DFT results

crystal; symmetry; system; functional; volume [Å^3/atom]
ordered W0.25Mo0.75S2; Imm2; -; PBE+D3(BJ); 17.3
BaO6PbSn2; P4/mmm; -0.8% uniaxial strain along [110]; DFT (r2SCAN); 13.8